Computed values

Sr3MgO4 [P4/mmm]
functional: r2SCAN meta-GGA
K0: 96 GPa

Ba₃O₉Sn₂Zr [P4/mmm]
functional: MACE-MPA-0 (machine-learned potential)
K0: 137 GPa

CaCu₃Zn₂ [Cmmm]
functional: PET-MAD-S 1.6 (machine-learned potential)
K0: 83 GPa

GeLi₃ [Fm3̄m]
functional: PET-OMAD-S (machine-learned potential)
K0: 34 GPa

In₄PSb₃ [P3m1]
functional: PET-OMat-S (machine-learned potential)
K0: 40 GPa

LaO₄Ta [Cmmm]
functional: SevenNet-l3i5 (machine-learned potential)
K0: 151 GPa

BrC₂Sc₃ [P3̄m1]
functional: DFT (PBEsol)
K0: 107 GPa

Ag₄CdLa₂Tl [P4/mmm]
functional: DFT (PBE)
K0: 59 GPa